DFT results

With harmonic transition-state theory on r²SCAN+rVV10//rev-vdW-DF2, we obtain for CHNH* → CNH* + H* on Ni/Si-terminated NiSi(111) (remark: the same calculation in rev-vdW-DF2 missed its lab check on barriers) a base-10 logarithm of the forward reaction rate constant in s⁻¹ at 200 °C of -1.9, a base-10 logarithm of the forward reaction rate constant in s⁻¹ at 300 °C of 0.8, a base-10 logarithm of the forward reaction rate constant in s⁻¹ at 400 °C of 2.7 and a log10 of the reverse reaction rate per site in s⁻¹ at unit coverages and 300 °C of 2.3.
Calculations on the reaction Ta(HBr)N* → TaN* + HBr* on N-terminated ε-TaN(10-11) with harmonic transition-state theory on optB88-vdW//rev-vdW-DF2 (remark: the same calculation in rev-vdW-DF2 missed its lab check on barriers; further bonds break past the saddle) yield a base-10 logarithm of the forward reaction rate constant in s⁻¹ at 200 °C of 3.3, a base-10 logarithm of the forward reaction rate constant in s⁻¹ at 300 °C of 4.9, a base-10 logarithm of the forward reaction rate constant in s⁻¹ at 400 °C of 6.0 and a log10 of the reverse reaction rate per site in s⁻¹ at unit coverages and 300 °C of 2.9.
Calculations on Ti(CH$_2$)(CH$_3$)* dissociation to Ti(CH$_3$)* and CH$_2$* on the silicon-terminated (021) surface of C49-phase TiSi$_2$ (a < c < b setting) with harmonic transition-state theory on rev-vdW-DF2 (remark: this method missed its lab check on barriers) yield a base-10 logarithm of the forward reaction rate constant in s⁻¹ at 200 °C of 3.7, a base-10 logarithm of the forward reaction rate constant in s⁻¹ at 300 °C of 5.4, a base-10 logarithm of the forward reaction rate constant in s⁻¹ at 400 °C of 6.5 and a log10 of the reverse reaction rate per site in s⁻¹ at unit coverages and 300 °C of 6.9.
Calculations on the reaction AlH3(N(CH3)3)* → AlH2(N(CH3)3)* + H* on Al/Ni-terminated NiAl(110) precovered with 3.2 CH2CHCH2 per nm² (periodic surface cell of 0.94 square nanometres) with harmonic transition-state theory on r²SCAN+rVV10//rev-vdW-DF2 (remark: the same calculation in rev-vdW-DF2 missed its lab check on clean surfaces' barriers; may be too fast, as any rise to the separated fragments isn't counted) yield a base-10 logarithm of the forward reaction rate constant in s⁻¹ at 200 °C of 11.7, a base-10 logarithm of the forward reaction rate constant in s⁻¹ at 300 °C of 11.9, a base-10 logarithm of the forward reaction rate constant in s⁻¹ at 400 °C of 12.1 and a log10(reaction probability per collision from the gas) at 300 °C, site blocking by the layer ignored of 0.0.
With harmonic transition-state theory on rev-vdW-DF2, we obtain for bond cleavage in Mo(NH)F$_4$* yielding Mo(NH)F$_3$* and F* on the Mo/N-terminated (001) facet of β-phase Mo$_2$N (remark: this method missed its lab check on barriers) a base-10 logarithm of the forward reaction rate constant in s⁻¹ at 200 °C of 6.8, a base-10 logarithm of the forward reaction rate constant in s⁻¹ at 300 °C of 7.9, a base-10 logarithm of the forward reaction rate constant in s⁻¹ at 400 °C of 8.7 and a log10 of the reverse reaction rate per site in s⁻¹ at unit coverages and 300 °C of 4.0.
Calculations on the reaction Al(C2H5)2(MeCp)* → Al(C2H5)(MeCp)* + C2H5* on Al/Sc-terminated Al3Sc(111) with harmonic transition-state theory on r²SCAN+rVV10//rev-vdW-DF2 (remark: the same calculation in rev-vdW-DF2 missed its lab check on barriers) yield a base-10 logarithm of the forward reaction rate constant in s⁻¹ at 200 °C of 7.2, a base-10 logarithm of the forward reaction rate constant in s⁻¹ at 300 °C of 8.1, a base-10 logarithm of the forward reaction rate constant in s⁻¹ at 400 °C of 8.7, a log10 of the reverse reaction rate per site in s⁻¹ at unit coverages and 300 °C of 6.6 and a log10 of the reactive sticking coefficient at 300 °C of 0.0.
Calculations on the formation of Ru* and cyclo[C(CHCH$_3$)CHCHCHCH]* from Ru(cyclo[C(CHCH$_3$)CHCHCHCH])* on the RuAl(100) surface terminated by Al atoms with harmonic transition-state theory on rev-vdW-DF2 (remark: this method missed its lab check on barriers; DFT didn't follow the whole path; the saddle is mainly another motion than the bond's breaking) yield a base-10 logarithm of the forward reaction rate constant in s⁻¹ at 200 °C of 1.3, a base-10 logarithm of the forward reaction rate constant in s⁻¹ at 300 °C of 3.4, a base-10 logarithm of the forward reaction rate constant in s⁻¹ at 400 °C of 4.8 and a log10 of the reverse reaction rate per site in s⁻¹ at unit coverages and 300 °C of 8.0.
With harmonic transition-state theory on optB88-vdW//rev-vdW-DF2, we obtain for chlorine transfer from adsorbed SiCl$_4$ to the Si-terminated TiSi(210) surface (b < c < a setting) to form adsorbed SiCl$_3$ (remark: the same calculation in rev-vdW-DF2 missed its lab check on barriers) a base-10 logarithm of the forward reaction rate constant in s⁻¹ at 200 °C of 8.7, a base-10 logarithm of the forward reaction rate constant in s⁻¹ at 300 °C of 9.3, a base-10 logarithm of the forward reaction rate constant in s⁻¹ at 400 °C of 9.8, a log10 of the reverse reaction rate per site in s⁻¹ at unit coverages and 300 °C of -6.0 and a log10 of the reactive sticking coefficient at 300 °C of -1.1.
Calculations on the reaction Al(dmap)* → Al* + dmap* on Ni(111) (dmap: 1-dimethylamino-2-propoxide) with harmonic transition-state theory on optB88-vdW//rev-vdW-DF2 (remark: the same calculation in rev-vdW-DF2 missed its lab check on barriers; DFT didn't follow the whole path) yield a base-10 logarithm of the forward reaction rate constant in s⁻¹ at 200 °C of -6.3, a base-10 logarithm of the forward reaction rate constant in s⁻¹ at 300 °C of -3.2, a base-10 logarithm of the forward reaction rate constant in s⁻¹ at 400 °C of -0.9 and a log10 of the reverse reaction rate per site in s⁻¹ at unit coverages and 300 °C of 8.0.
With harmonic transition-state theory on RPBE//rev-vdW-DF2, we obtain for Ti(CH$_3$)Cl$_3$* -> Ti(CH$_3$)Cl$_2$* + Cl* on γ-TiAl(110) with Al termination a base-10 logarithm of the forward reaction rate constant in s⁻¹ at 200 °C of 9.2, a base-10 logarithm of the forward reaction rate constant in s⁻¹ at 300 °C of 9.9, a base-10 logarithm of the forward reaction rate constant in s⁻¹ at 400 °C of 10.5 and a log10 of the reactive sticking coefficient at 300 °C of -0.1.
Calculations on SiH$_3$F(a) → SiH$_2$F(a) + H(a) on the W(110) facet with harmonic transition-state theory on r²SCAN+rVV10//rev-vdW-DF2 (remark: the same calculation in rev-vdW-DF2 missed its lab check on barriers; it probably has a faster way to split) yield a base-10 logarithm of the forward reaction rate constant in s⁻¹ at 200 °C of 12.7, a base-10 logarithm of the forward reaction rate constant in s⁻¹ at 300 °C of 12.7, a base-10 logarithm of the forward reaction rate constant in s⁻¹ at 400 °C of 12.8, a log10 of the reverse reaction rate per site in s⁻¹ at unit coverages and 300 °C of 9.3 and a log10 of the reactive sticking coefficient at 300 °C of 0.0.
With harmonic transition-state theory on rev-vdW-DF2, we obtain for the reaction Mo(CH2CHCH2)Cp(CO)2* → Mo(CH2CHCH)Cp(CO)2* + H* on Mo(110) (remark: this method missed its lab check on barriers; it probably has a faster way to split) a base-10 logarithm of the forward reaction rate constant in s⁻¹ at 200 °C of 6.5, a base-10 logarithm of the forward reaction rate constant in s⁻¹ at 300 °C of 7.8, a base-10 logarithm of the forward reaction rate constant in s⁻¹ at 400 °C of 8.8, a log10 of the reverse reaction rate per site in s⁻¹ at unit coverages and 300 °C of -3.0 and a log10 of the reactive sticking coefficient at 300 °C of 0.0.
With harmonic transition-state theory on rev-vdW-DF2, we obtain for Co(CH$_2$CHCH)(CO)$_3$* → Co(CO)$_3$* + CH$_2$CHCH* on Si-terminated CoSi$_2$(111) (remark: this method missed its lab check on barriers; further bonds break past the saddle) a base-10 logarithm of the forward reaction rate constant in s⁻¹ at 200 °C of 8.7, a base-10 logarithm of the forward reaction rate constant in s⁻¹ at 300 °C of 9.4, a base-10 logarithm of the forward reaction rate constant in s⁻¹ at 400 °C of 9.9 and a log10 of the reverse reaction rate per site in s⁻¹ at unit coverages and 300 °C of 4.1.
With harmonic transition-state theory on optB88-vdW//rev-vdW-DF2, we obtain for the reaction Ir(chd)* → Ir* + chd* on Ir(111) (chd: 1,3-cyclohexadiene) (remark: the same calculation in rev-vdW-DF2 missed its lab check on barriers; DFT didn't follow the whole path) a base-10 logarithm of the forward reaction rate constant in s⁻¹ at 200 °C of 0.1, a base-10 logarithm of the forward reaction rate constant in s⁻¹ at 300 °C of 2.0, a base-10 logarithm of the forward reaction rate constant in s⁻¹ at 400 °C of 3.3 and a log10 of the reverse reaction rate per site in s⁻¹ at unit coverages and 300 °C of 8.1.
With harmonic transition-state theory on RPBE//rev-vdW-DF2, we obtain for dissociation of adsorbed AlH(CH$_3$O) into Al(CH$_3$O)* and H* on Al-terminated Al$_3$Ta(110) (remark: the saddle is mainly another motion than the bond's breaking) a base-10 logarithm of the forward reaction rate constant in s⁻¹ at 200 °C of 3.7, a base-10 logarithm of the forward reaction rate constant in s⁻¹ at 300 °C of 5.2, a base-10 logarithm of the forward reaction rate constant in s⁻¹ at 400 °C of 6.3 and a log10 of the reverse reaction rate per site in s⁻¹ at unit coverages and 300 °C of 12.9.
Calculations on the reaction star-C4* → CCC* + C* on Si-terminated NiSi2(111) (star-C4: three bare carbon atoms around a fourth) with harmonic transition-state theory on rev-vdW-DF2 (remark: this method missed its lab check on barriers; the surface itself rearranges; the barrier may be far too high, as the path may not begin at the reactant's lowest pose) yield a base-10 logarithm of the forward reaction rate constant in s⁻¹ at 200 °C of 7.2, a base-10 logarithm of the forward reaction rate constant in s⁻¹ at 300 °C of 8.4, a base-10 logarithm of the forward reaction rate constant in s⁻¹ at 400 °C of 9.2 and a log10 of the reverse reaction rate per site in s⁻¹ at unit coverages and 300 °C of 1.5.